DFT results

According to MACE-MPA-0 (machine-learned potential), triclinic lanthanum cobalt nickel oxide La4Co3NiO10 (P-1) has an incompressibility of 107 GPa.

According to DFT-LDA, monoclinic Re2Mo2S5Te2Se (Pm) (remark: doubtful: it includes the strain energy of another functional's geometry) has a ΔH_mix relative to Mo2Re2S5Te3 (Pm) and Mo2Re2S5Se3 (Pm) of -5.575 meV per atom.

At the r²SCANh level, Se-site Cl (site 1 of 3) in monoclinic YBaBSe4 (P21/m) (on 1 of 16 sublattice sites) shows a theoretical largest energy gap near the Fermi level of 1.278 eV, a theoretical HOMO-LUMO gap of 1.278 eV, a net spin magnetization integrated over the cell of 1 μB and a maximum local spin moment of 0.272 μB.

According to r2SCAN meta-GGA, rhombohedral intermetallic CoNi2Cu5(11-20) (R3m) (5.0 Å thick) has an electronic density of states near the Fermi level (within about 0.2 eV) of 0.590 states/eV per atom, a near-EF spin polarization of -32.11 % and a maximum local spin moment of 2.098 μB.